{"compound": "Fe11Co7Al2", "space_group": "P-4m2", "method": "r²SCAN", "largest atomic magnetic moment [μB]": 3.00, "μ_0M_s [T]": 2.03, "magnitude of the spin polarization at the Fermi level [%]": 15, "energy by which FM order is favored over the best competing order [meV per magnetic atom]": 78}
{"compound": "tetragonal RuO2(101) on trigonal Ta2C(0001), coincidence cell 2", "method": "r2SCAN+rVV10", "ideal work of separation [J/m^2]": 5.41, "shortest interatomic distance across the interface [Å]": 1.99, "ΔΦ (RuO2 relative to Ta2C) [eV]": 0.230}
{"compound": "tetragonal Re2Bi2O9", "space_group": "No. 139", "method": "r²SCAN", "magnetization M [Bohr magnetons per atom]": 0.00}
{"compound": "orthorhombic SrSi6N8(100) on orthorhombic ScAlO3(110)", "method": "r2SCAN+rVV10", "ideal work of separation [J/m^2]": 3.10, "shortest interatomic distance across the interface [Å]": 1.67, "potential step due to the interface dipole [eV]": -0.0437}
{"compound": "monolayer WSe2 on TiN(100)", "method": "r2SCAN+rVV10", "ideal work of separation (unrelaxed) [J/m^2]": 0.749, "vertical separation d_z at the interface [Å]": 2.94, "WF of the contact [eV]": 2.81, "E_vac(with sheet) − E_vac(without sheet) [eV]": 0.891}
{"compound": "orthorhombic Y4C5(110) on orthorhombic CaSO4(010)", "method": "r2SCAN+rVV10", "shortest interatomic distance across the interface [Å]": 2.33, "potential step due to the interface dipole [eV]": 0.833}
{"compound": "rhombohedral Ta4HfN3", "space_group": "No. 166", "method": "r²SCAN", "computed bandgap energy [eV]": 0.00}
{"compound": "orthorhombic SrZrO3(101)/tetragonal ZrO2(001)", "method": "r2SCAN+rVV10 with HSE06 band edges", "VBO (SrZrO3 − ZrO2) [eV]": 1.21, "CBO (SrZrO3 − ZrO2) [eV]": 0.818}